We ran MACE-MPA-0 (machine-learned potential) on cubic indium oxide In3O4 (space group Fd-3m) and found that its Voigt–Reuss–Hill shear modulus is 33.28 GPa, its aggregate Young's modulus Y (VRH) is 90.71 GPa, its Voigt-Reuss-Hill Poisson ratio ν_VRH is 0.363, its v_L (polycrystal) is 4.876 km/s, its isotropic aggregate V_S is 2.262 km/s and its θ_D from elastic constants is 308.3 K.

When rhombohedral GeSb2S4 (space group R3m) (at 1.5 GPa) is calculated with vdW-DF-C09, the atomic volume is 22.2 Å3/atom.

We ran DFT-PBEsol on L12 PtNi3 (space group Pm-3m) (at 4 GPa) and found that its mean density of states in a window of roughly ±0.2 eV centred on E_F is 1.627 states/eV per atom, its Fermi velocity averaged over the Fermi surface is 2.557 10⁵ m/s, its spin polarisation in the vicinity of the Fermi level is -65.50 % and its maximum local spin moment is 0.748 μ_B.

We ran DFT-PBEsol on tetragonal ordered W0.75Mo0.25O3 (space group I4mm) (at 12 GPa) and found that its atomic volume is 13.1 Å3/atom.

When tetragonal Ba122 (space group I4/mmm) ((001) in-plane biaxial strain of +2.4%) is calculated with DFT-PBEsol, the out-of-plane strain normal to (001) is -3.182 %.

We ran PBE+U on rhombohedral BST50 (space group R3m) and found that its calculated E_gap is 2.51 eV. In experiments on Ba0.5Sr0.5TiO3 (alloy, Pm-3m), the optical gap is 3.96 eV (film).

When rhombohedral gallium aluminum oxide GaAlO3 (space group R3m) ((11-20) in-plane biaxial strain of +0.8%) is calculated with DFT-PBEsol, the atomic volume is 9.7 Å3/atom.

When rhombohedral Ge2BiGaTe5 (space group R3m) is calculated with DFT (LDA), the mean density of states in a window of roughly ±0.2 eV centred on E_F is 0.317 states/eV per atom.

When monoclinic platinum palladium nickel silicide PtPd2NiSi4 (space group Pm) is calculated with PET-OMat-S (machine-learned potential) (remark: without LO-TO splitting), the highest-frequency Γ mode without LO–TO splitting is 405 cm⁻¹.

When InH2F (space group P4/mmm) (-1.5% uniaxial strain along [001]) is calculated with DFT (LDA), the atomic volume is 14.8 Å3/atom.

We ran DFT-PBE on tetragonal Fe3Co2Pt7 intermetallic (space group P-4m2) and found that its calculated E_gap is 0.00 eV.

When hexagonal scandium niobium boride ScNbB4 (space group P6/mmm) is calculated with LAK, the atomic volume is 9.7 Å3/atom.

When orthorhombic tantalum molybdenum silicide Ta2MoSi6 (space group Immm) is calculated with PET-OMat-S (machine-learned potential), the compression modulus is 184 GPa.

When tetragonal NiAg2Al3 intermetallic (space group P4/mmm) ((001) in-plane biaxial strain of -0.75%) is calculated with revTPSS, the mean density of states in a window of roughly ±0.2 eV centred on E_F is 0.298 states/eV per atom.

When monoclinic tungsten titanium silicide W3TiSi5 (space group Cm) is calculated with TPSS, the mean density of states in a window of roughly ±0.2 eV centred on E_F is 0.388 states/eV per atom.

When trigonal ordered Mg0.5Zn0.5O (space group P3m1) (at 1.5 GPa) is calculated with SevenNet-l3i5 (machine-learned potential), the atomic volume is 12.2 Å3/atom.

We ran RPBE on rhombohedral ordered Mg0.75Zn0.25O (space group R-3m) and found that its atomic volume is 10.1 Å3/atom.

When CoAgGe2 (space group Pmn21) is calculated with DFT-PBEsol, the formation energy from the elements is 0.05 eV atom⁻¹.

We ran SevenNet-0 (machine-learned potential) on cubic perovskite yttrium orthoaluminate and found that its minimum optical phonon frequency ω_min at the Γ point (imaginary modes negative) is -92.48 cm⁻¹.

When hexagonal CrPb intermetallic (space group P63/mmc) (in the unit cell of CrSb) is calculated with DFT (LDA), the magnetization M is 1.44 μB/atom.

We ran DFT-PBE on HfZr2TiO8 (space group C222) (-1% biaxial strain in the (001) plane) and found that its calculated E_gap is 2.98 eV.

When monoclinic NbS2Cl2 (space group C2/m) (-2.4% axial strain in the [100] direction) is calculated with PBE+D3(BJ), the m_e* is 0.90 mₑ.

We ran DFT-r2SCAN on rhombohedral hafnium tantalum carbide Hf6TaC7 (space group R-3m) and found that its mean density of states in a window of roughly ±0.4 eV centred on E_F is 0.165 states/eV per atom.

We ran rSCAN on orthorhombic Zr2SiGeO8 (space group Pmmm) (remark: doubtful: it includes the strain energy of another functional's geometry) and found that its formation energy from the elements is -2.84 eV atom⁻¹.

When cubic boron phosphide (space group F-43m) (in the unit cell of BAs) is calculated with GW (G0W0@PBE), the calculated E_gap is 2.13 eV. When unstrained BP (zinc blende, F-43m) is measured, the band gap is 2.0 eV.

We ran DFT (LDA) on B2NP (space group P-6m2) (remark: without LO-TO splitting) and found that its highest-frequency Γ mode without LO–TO splitting is 1375 cm⁻¹.

When orthorhombic AlIn2As2Sb (space group Imm2) (+2.4% biaxial (010) strain at constant perpendicular cell length) is calculated with DFT-PBEsol, the strain energy per atom is 11.87 meV/atom and the ⟨σ_∥⟩ (tension positive) is 2.799 GPa.

We ran rSCAN on PdIn2 (space group R3m) (remark: doubtful: it includes the strain energy of another functional's geometry) and found that its formation energy from the elements is -0.27 eV atom⁻¹.

We ran DFT-PBEsol on tetragonal NiMo intermetallic (space group P4/mmm) (in the unit cell of NiCu) and found that its direction-averaged ρλ is 4.524 10⁻¹⁶ Ω m², its in-plane ρλ product is 4.020 10⁻¹⁶ Ω m² and its ρ_0λ along c is 6.038 10⁻¹⁶ Ω m².

We ran DFT-PBEsol on orthorhombic barium lead titanium oxide BaPbTi2O6 (space group Amm2) and found that its calculated E_gap is 2.24 eV.

We ran DFT-PBEsol on tetragonal ordered Ge0.5Sn0.5O (space group P4mm) and found that its calculated E_gap is 0.47 eV.

We ran PBE+U on LiCoNbO4 (space group P4322) and found that its magnetization M is 0.00 μB/atom.